According to r2SCAN+rVV10+SOC, Zr2SnSe5Te in Cm has an atomic volume of 27.4 A^3/atom.